- MoSi2-type PdTi2 in I4/mmm, tetragonal: LDA formation enthalpy -0.47 eV per atom
- tetragonal CaIr2SiPb in I4mm, tetragonal: LAK formation enthalpy -0.52 eV per atom